First-principles data

crystal	space group	method	result
ordered Hf0.5Zr0.5Ga	I4_1md, tetragonal	DFT (r2SCAN)	D(EF) with spin-orbit interaction 0.43 per eV per atom
Fe4Pt15Cu	P4/mmm	DFT (r2SCAN)	D(EF) with spin-orbit interaction 0.80 per eV per atom; E_coh (SOC) 5.22 eV/atom
Ni3RhPt12	P4/mmm	DFT (r2SCAN)	D(EF) with spin-orbit interaction 1.30 per eV per atom; E_coh (SOC) 5.11 eV/atom
ordered Mg1.5Hg1.5Pd	P-62m, hexagonal	DFT (r2SCAN)	D(EF) with spin-orbit interaction 0.24 per eV per atom
Ga6IrRuBa2	Fm-3m, cubic	DFT (r2SCAN)	D(EF) with spin-orbit interaction 0.34 per eV per atom
SnSr2Sb4	P-4m2, tetragonal	r²SCAN+rVV10	D(EF) with spin-orbit interaction 0.24 per eV per atom
IrLa5Ge2	Pbam, orthorhombic	DFT (r2SCAN)	D(EF) with spin-orbit interaction 0.70 per eV per atom
MoICl3	Cc	r²SCAN+U+rVV10	D(EF) with spin-orbit interaction 0.15 per eV per atom